First-principles data

When the reaction La-O + H2O → La-OH + H-O of one molecule with one La-O bond in amorphous La2Si2O7 (at one 2.51 Å bond picked as typical, with the attacked La bonded to 7 O, and the leaving O to 1 Si and 2 La at angles of 97° and 136° to the bond, before the molecule comes) is calculated with r²SCAN+rVV10 (remark: a learned potential made the glass), the Bader charge on La at the site of attack is 2.21 e and the Bader charge on the leaving O atom is -1.54 e.